Computed values

| compound | case | theory | remark | ⁶⁷Zn quadrupole coupling constant (C_Q) [MHz] | asymmetry parameter of the nuclear quadrupole interaction |
|---|---|---|---|---|---|
| a-InGaZnO4 | Zn atom (bonded to 4 O; 3.91 Å from the defect) at an O vacancy holding one H (charge -1; as H on metal; the missing O was bonded to 3 In and 1 Ga; nearest metals In at 1.6 Å, In at 1.8 Å, In at 2.2 Å, Zn at 3.5 Å and Ga at 3.6 Å) | r²SCAN | such values missed their lab check; a learned potential made the glass; metals trap two of the electrons, and in HSE06 such forms are almost never as stable as charge +1 | 34.7 | 0.25 |